Simulation summary

ZnO, Pt_Zn, charge +2, spin 1, about C3v symmetry, nucleus: Zn with 4 O at 1.94 to 2.02 Å, 3.36 Å from the atom with the most spin, mean of 6 alike
functional: DFT-HSE06
remark: the ground state is unsure; the isotropic part lacks core polarization
⁶⁷Zn HFC tensor eigenvalue of least magnitude: -0.02 MHz
⁶⁷Zn HFC tensor eigenvalue of intermediate magnitude: -1.33 MHz
⁶⁷Zn A-tensor principal value (largest by magnitude): -2.40 MHz

InGaZnO4 (P2/m), N on O's site, Ga and Zn ordered in rows, charge 0, spin 1/2, on the O site with 2 Ga and 2 Zn at a mean 2.03 Å, about Cs symmetry, nucleus: Zn with 1 N at 1.98 Å and 3 O at 1.98 to 2.00 Å, 1.98 Å from the atom with the most spin
functional: DFT-HSE06
remark: the isotropic part lacks core polarization
⁶⁷Zn HFC tensor eigenvalue of least magnitude: -21.2 MHz
⁶⁷Zn HFC tensor eigenvalue of intermediate magnitude: -22.6 MHz
⁶⁷Zn A-tensor principal value (largest by magnitude): -26.1 MHz